First-principles data

| Formula | Symmetry | Case | Theory | Remark | Highest zone-center phonon [cm-1] | lab value |
|---|---|---|---|---|---|---|
| Cl<sub>2</sub>ILi | P6<sub>3</sub>/mmc | - | HSE06 | without LO-TO splitting | 300 | - |
| sulphur (S) | P3<sub>2</sub>21 | +1.5% uniaxial strain along [0001] | PET-OMat-S+D3(BJ) (machine-learned potential) | without LO-TO splitting | 487 | unstrained S (orthorhombic (rhombic), Fddd): highest zone-centre phonon = 477 cm⁻¹ (100 K, Raman-active Ag internal mode, Raman scattering) |
| LiTiIrSn | F-43m | - | r2SCAN | without LO-TO splitting | 401 | - |
| AgAu<sub>5</sub>Pt<sub>2</sub> | I4/mmm | - | r2SCAN | without LO-TO splitting | 170 | - |
| LiCdPTe4 | I-4 | - | PET-OMat-S (machine-learned potential) | without LO-TO splitting | 340 | - |
| Y2ZrScP2 | Immm | +0.8% biaxial strain in the (001) plane | HSE06 | without LO-TO splitting | 263 | - |
| InSb<sub>2</sub>ScTe<sub>6</sub> | Imm2 | - | SevenNet-l3i5 (machine-learned potential) | without LO-TO splitting | 195 | - |
| Fe<sub>3</sub>Ge | Pm-3m | -0.8% biaxial strain in the (001) plane | r2SCAN | without LO-TO splitting | 304 | - |
| Ag<sub>2</sub>Co<sub>3</sub>Ni<sub>3</sub> | P3m1 | - | PBEsol | without LO-TO splitting | 300 | - |
| HfI<sub>6</sub>K<sub>2</sub> | R-3 | - | r2SCAN+D3(BJ) | without LO-TO splitting | 152 | - |
| At<sub>4</sub>AuIn | I-4 | on the lattice of AgInAt4 | PBEsol | without LO-TO splitting | 148 | - |
| As<sub>2</sub>CuGa<sub>3</sub>Te<sub>2</sub> | P-4m2 | - | BEEF-vdW | without LO-TO splitting | 240 | - |
| AsCa<sub>2</sub>Ni<sub>3</sub> | R-3m | on the lattice of Ca2Rh3As | r2SCAN | without LO-TO splitting | 228 | - |
| GaB2P2Sb | P3m1 | - | SevenNet-l3i5 (machine-learned potential) | without LO-TO splitting | 646 | - |
| Fe<sub>5</sub>Mo | C2/m | on the lattice of MoCr5 | PET-OMat-S (machine-learned potential) | without LO-TO splitting | 284 | - |
| CuSiV<sub>2</sub> | P4/mmm | - | HSE06 | without LO-TO splitting | 352 | - |